crystal, case, method, remark, "solute segregation energy, referenced to a substitutional site in bulk Mo (negative values favour segregation) [eV]"
Pt at the Σ17 (530)[001] symmetric tilt grain boundary in bcc Mo, "substituting for Mo 0.5 Å from the boundary plane, one solute atom per 0.87 nm²", r2SCAN, this method missed its lab check, -1.39